First-principles data

Within GGA-PBE, ordered Sc₀.₅Al₀.₅N [P4/nmm, no. 129] is found to have a calculated smallest direct gap of 0.271 eV.
Se1 Zn1 was studied in rSCAN, where its hole mass (harmonic mean over directions) equals 0.276 m_e. Experimentally, it has a hole mass of 0.6 m_e (zincblende, 300 K).
Within GGA-PBEsol, ZrTaSi2 [R-3m] is found to have an elastic constant C13 of 125.8 GPa, an elastic constant C33 of 177.0 GPa, an elastic constant C44 of 111.8 GPa, a Drude plasma energy (mean over directions) of 4.395 eV, a Drude plasma energy (in the basal plane) of 4.435 eV and a Drude plasma energy (along c) of 4.312 eV.
ScGaN2 [R-3m] was studied in PW91 (remark: doubtful: it includes the strain energy of another functional's geometry), where its formation energy equals -1.2 eV per atom.